Compound	System	Theory	Remark	Zr 3d5/2 BE (vs. E_vac of the adsorbate-free surface, one-point calibration to experiment) [eV]
hydroxylated (-111) surface of monoclinic ZrO2 with 4.5 bridging OH groups per nm²	surface Zr atom (bonded to 6 O, and to O of the adsorbate; 1.8 Å below the adsorbate-free surface's top heavy atom) beside the adsorbed product of the step OH* + MeSO3H → O3SMe* + H2O, adsorbed at an areal density of 0.75/nm²	PBEsol ΔSCF on r2SCAN+rVV10 geometries	its lab check passed, but had no case like this; its calibration, in a metal, may not carry over; the product may have lower forms; less sure for a transition metal in a compound	186.00